Simulation summary

Crystal	Space group	Case	Theory	Remark	Surface energy [J/m²]
cubic MoPd12	Im-3, no. 204	(001) facet, 3.7 Å thick layer	PET-OMat-S (machine-learned potential)	-	1.62
trigonal YInSnBr6	P312, no. 149	(11-20) facet, 3.7 Å thick layer	PET-OMAD-S (machine-learned potential)	-	0.19
FeCo3Pd2	P-3m1	(10-10) surface, 6.8 Å film	HSEsol	doubtful: it includes the strain energy of another functional's geometry	1.84
TaCoCuAl	F-43m	(110) surface, 6.3 Å film	optB86b-vdW	doubtful: it includes the strain energy of another functional's geometry	2.33
rhombohedral Ba2AuO2I	R-3m, no. 166	(11-20) facet, 4.3 Å thick layer	r²SCAN	-	0.41
trigonal Ti6Pb2O	P-3m1, no. 164	(10-10) facet, 15.4 Å thick layer	PBEsol	-	1.42
orthorhombic Ag2GeTe3	Imm2, no. 44	(100) facet, 8.9 Å thick layer	r2SCAN+SOC	doubtful: it includes the strain energy of another functional's geometry	0.22
tetragonal Ti3Ta2Ru4Co	P4mm, no. 99	(110) facet, 4.3 Å thick layer	HISS	doubtful: it includes the strain energy of another functional's geometry	2.57
tetragonal RuRhCo	I4mm, no. 107	(110) facet, 9.3 Å thick layer	PET-OMat-S (machine-learned potential)	-	2.55
rhombohedral Sc3Rh4Cu	R-3m, no. 166	(10-10) facet, 6.4 Å thick layer	PBEsol	-	2.11
tetragonal W5Mo4	I4/mmm, no. 139	(100) facet, 14.1 Å thick layer	PBEsol	-	4.09
RhSn4	P4/nbm	(101) surface, 8.5 Å film	r²SCAN	-	0.63